Simulation summary

Q: What does DFT (PBEsol) give for Pt4NiCuGa2 (space group P4/mmm) (remark: doubtful: the cell is unstable against strain in DFT)?
A: The elastic modulus C11 is 343.6 GPa, the elastic modulus C12 is 116.1 GPa, the elastic modulus C13 is 192.4 GPa, the elastic modulus C33 is 329.5 GPa and the elastic modulus C44 is 87.79 GPa.